Formula  Symmetry  System  Functional  Result
monoclinic Ge2Si3  No. 8  neutral germanium vacancy (site 4 of 4), 30-atom simulation cell, Ge-rich chemical potentials  SevenNet-0 (machine-learned potential)  formation energy E_f 1.56 eV
Sr2SeBr2  -  tellurium dopant on a bromine site in a sheet, 1 in every 14 substituted  PBEsol  CBM depth below vacuum 5.89 eV